According to harmonic phonons in HSE06 (as a correction to r2SCAN's, with PBEsol+U's Born charges), sodium manganese oxide (Na4Mn5O12) in #15 has a mean phonon wavenumber at the HSE06 level of 400 cm⁻¹, a ZPE (HSE06) of 74.4 meV per atom, a wavenumber of the softest cell-doubling phonon with the HSE06 hybrid functional (negative when imaginary) of 49 cm⁻¹, a maximum phonon frequency (HSE06) of 747 cm⁻¹, a HSE06 rms displacement of O along one axis at 0 K of 0.0523 angstrom and an average O force constant calculated with the HSE06 hybrid functional of 239 N/m.

According to harmonic phonons in HSE06 (with PBEsol+U's Born charges), CuV2O6 in P-1 has a mean phonon wavenumber at the HSE06 level of 417 cm⁻¹, a ZPE (HSE06) of 77.5 meV per atom, a wavenumber of the softest cell-doubling phonon with the HSE06 hybrid functional (negative when imaginary) of 43 cm⁻¹, a maximum phonon frequency (HSE06) of 1073 cm⁻¹, an average O force constant calculated with the HSE06 hybrid functional of 277 N/m and a centroid of the O partial phonon DOS (HSE06) of 458 cm⁻¹.